Simulation summary

V_O + 2 H near the a-HfO<sub>2</sub>/a-InGaZn<sub>4</sub>O<sub>7</sub> interface, 1.8 Å from interface 1 on the amorphous InGaZn<sub>4</sub>O<sub>7</sub> side; r²SCAN (remark: one site in one model; one charge is only metastable; the glass itself may hold the carrier; its depth differs with its charge; the same calculation in HSE06 missed its lab check); (+2/0) charge transition level above the VBM of amorphous InGaZn<sub>4</sub>O<sub>7</sub> 2.27 eV